First-principles data

At the MACE-MPA-0 (machine-learned potential) level, Cl at the O position (ClO) (next to 1 Ti and 2 Zr) in ordered Zr0.5Ti0.5O2 (Pmc21) (1 out of 16) (remark: doubtful) shows a substitutional energy of 2.8 eV.
At the PBE level, S substituting for As in Al2PAs (R3m) (1 in 7) shows a substitutional energy of 0.1 eV.
At the r2SCAN+D3(BJ)-ATM+SOC level, Se at the S position (SeS) (site 3 of 4) in ordered W0.25Mo0.75S2 (Pmm2) (1 out of 16) (remark: doubtful: it includes the strain energy of another functional's geometry) shows a substitutional energy of 0.5 eV.
According to PBEsol, P at the Sb position (PSb) in ordered AlAs0.5Sb0.5 (R3m) (1 out of 7) has a substitutional energy of -1.0 eV.